1. gas-phase dissociation Ge(NH2)(dmamp)⁺ → Ge(NH2)⁺ + dmamp, dmamp: 1-dimethylamino-2-methyl-2-propoxo: ωB97M-V//ωB97X-D3(BJ) (remark: not checked against measurements) dissociation energy at 0 K 3.79 eV
2. the gas-phase dissociation SiH3(NMe2)⁺ → SiH3 + NMe2⁺ (rearranged): ωB97M-V//ωB97X-D3(BJ) (remark: not checked against measurements) dissociation energy at 0 K 1.52 eV
3. gas-phase dissociation Zr(OMe)3(OSiMe3)⁻ → Zr(OMe)3 + OSiMe3⁻: ωB97M-V//ωB97X-D3(BJ) (remark: not checked against measurements; the ion is at best metastable) dissociation energy at 0 K 2.41 eV
4. gas-phase dissociation Y(NH2)(OiPr)2⁻ → Y(NH2)(OiPr) + OiPr⁻: ωB97M-V//ωB97X-D3(BJ) (remark: not checked against measurements) dissociation energy at 0 K 3.52 eV
5. the gas-phase dissociation GaCl2(iPr-amd)⁺ → GaCl(iPr-amd) + Cl⁺, iPr-amd: N,N'-diisopropylacetamidinato: ωB97M-V//ωB97X-D3(BJ) (remark: not checked against measurements) dissociation energy at 0 K 9.56 eV
6. gas-phase dissociation SH(NMe2)⁺ → SH + NMe2⁺ (rearranged): ωB97M-V//ωB97X-D3(BJ) (remark: not checked against measurements) dissociation energy at 0 K 0.52 eV
7. the gas-phase dissociation SeH(NEt2)⁻ (in loosely held pieces) → SeH + NEt2⁻: ωB97M-V//ωB97X-D3(BJ) (remark: not checked against measurements) dissociation energy at 0 K 1.82 eV
8. gas-phase dissociation Ta(NtBu)(NMe2)3⁺ → Ta(NtBu)(NMe2)2 + NMe2⁺ (rearranged): ωB97M-V//ωB97X-D3(BJ) (remark: not checked against measurements) dissociation energy at 0 K 2.65 eV
9. the gas-phase dissociation MnCp(C2Me2)(CO)⁺ → MnCp(C2Me2)⁺ + CO, C2Me2: 2-butyne: ωB97M-V//ωB97X-D3(BJ) (remark: not checked against measurements; a ground state's spin is unsure) dissociation energy at 0 K -0.02 eV
10. gas-phase dissociation NbCl4(NHtBu)⁻ → NbCl4⁻ + NHtBu: ωB97M-V//ωB97X-D3(BJ) (remark: not checked against measurements) dissociation energy at 0 K 2.84 eV
11. gas-phase dissociation Zr(OMe)3(OSiMe3)⁺ → Zr(OMe)3 + OSiMe3⁺ (rearranged): ωB97M-V//ωB97X-D3(BJ) (remark: not checked against measurements) dissociation energy at 0 K 2.85 eV
12. the gas-phase dissociation YCl3(PMe3)⁻ → YCl2(PMe3)⁻ (as loosely held pieces) + Cl: ωB97M-V//ωB97X-D3(BJ) (remark: not checked against measurements; a ground state's spin is unsure) dissociation energy at 0 K 5.59 eV
13. gas-phase MoF5 elimination from MoF5(NiPr2)⁺ yielding rearranged NiPr2⁺: ωB97M-V//ωB97X-D3(BJ) (remark: not checked against measurements; the ion is at best metastable) dissociation energy at 0 K -2.66 eV
14. gas-phase dissociation Fe(acac)3⁺ → Fe(acac)2 + acac⁺ (rearranged), acac: acetylacetonato: ωB97M-V//ωB97X-D3(BJ) (remark: not checked against measurements; a ground state's spin is unsure) dissociation energy at 0 K 2.65 eV
15. gas-phase dissociation BMe2Ph⁺ → BMePh⁺ + CH3: ωB97M-V//ωB97X-D3(BJ) (remark: not checked against measurements) dissociation energy at 0 K 1.39 eV
16. gas-phase dissociation LaEt2(NH2)⁺ → LaEt(NH2) + C2H5⁺: ωB97M-V//ωB97X-D3(BJ) (remark: not checked against measurements) dissociation energy at 0 K 4.10 eV
17. gas-phase dissociation Pt(CO)3(py)⁺ → Pt(CO)2(py)⁺ + CO, py: pyridine: ωB97M-V//ωB97X-D3(BJ) (remark: not checked against measurements) dissociation energy at 0 K 0.53 eV
18. gas-phase dissociation Nb(NMe2)2⁺ → Nb(NMe2) + NMe2⁺ (rearranged): ωB97M-V//ωB97X-D3(BJ) (remark: not checked against measurements) dissociation energy at 0 K 3.65 eV
19. the gas-phase dissociation VCl3(NHtBu)⁻ → VCl2(NHtBu)⁻ (rearranged) + Cl: ωB97M-V//ωB97X-D3(BJ) (remark: not checked against measurements) dissociation energy at 0 K 4.43 eV
20. gas-phase dissociation SeCl(OtBu)⁻ → SeCl⁻ + OtBu: ωB97M-V//ωB97X-D3(BJ) (remark: not checked against measurements) dissociation energy at 0 K 1.64 eV
21. gas-phase dissociation TiCl3(hmds)⁻ → TiCl3 + hmds⁻, hmds: bis(trimethylsilyl)amido: ωB97M-V//ωB97X-D3(BJ) (remark: not checked against measurements) dissociation energy at 0 K 3.57 eV
22. the gas-phase dissociation CoCp(CO)(NCMe)⁻ (in loosely held pieces) → Co(CO)(NCMe)⁻ (rearranged) + Cp, NCMe: acetonitrile: ωB97M-V//ωB97X-D3(BJ) (remark: not checked against measurements; the double hybrid and the other functionals disagree; the ion may have a lower form; spin-contaminated; a ground state's spin is unsure) dissociation energy at 0 K 3.15 eV
23. the gas-phase dissociation NbCl5(thf)⁺ → NbCl5 + THF⁺, thf: tetrahydrofuran: ωB97M-V//ωB97X-D3(BJ) (remark: not checked against measurements) dissociation energy at 0 K 0.83 eV
24. gas-phase dissociation Sc(NMe2)3⁻ → Sc(NMe2)2 + NMe2⁻: ωB97M-V//ωB97X-D3(BJ) (remark: not checked against measurements) dissociation energy at 0 K 3.47 eV